Computed values

Task: estimate the r2SCAN on r2SCAN+rVV10 geometries result for the adsorbed product of the step O-SiH2(NHtBu)* + H2O → O-SiH2(OH)* + tBuNH2 (earlier: SiH2(NHtBu)2 binds at O-H and loses NHtBu as tBuNH2) on hydroxylated monoclinic HfO2(-111), with 2.3 terminal OH and 2.3 bridging OH per nm² (coverage 0.76 per nm²) (remark: the product may have lower forms).
Answer: adsorbate-induced VL shift vs. the surface before adsorption -0.17 eV

Q: What does r2SCAN on r2SCAN+rVV10 geometries give for reacted MoF6 (turned into F6MoO (with O from the slab, on Zn)) on hydroxylated wurtzite ZnO(10-10), with 3.0 terminal OH, 3.0 bridging OH and 3.0 H2O per nm² (coverage 0.75 per nm²) (remark: other products may be lower)?
A: The adsorbate-induced VL shift vs. the surface before adsorption is 1.10 eV.

Q: What does r2SCAN on r2SCAN+rVV10 geometries give for reacted Hf(NMe2)4 (turned into C8H26HfN4 (with H2 from the slab, on O)) on hydroxylated β-Ga2O3(010), with 5.8 terminal OH and 5.8 bridging OH per nm² (coverage 0.73 per nm²) (remark: other products may be lower)?
A: The adsorbate-induced VL shift vs. the surface before adsorption is -0.74 eV.

Task: estimate the r2SCAN on r2SCAN+rVV10 geometries result for intact adsorbed hexafluorobutadiene on amorphous Al2O3 with 7.2 OH groups/nm² (coverage 0.90 × 10¹⁴ cm⁻²) (remark: one small patch, and a learned potential made the glass; the surface is metastable, as it has a lower form).
Answer: adsorbate-induced VL shift vs. the surface before adsorption 0.17 eV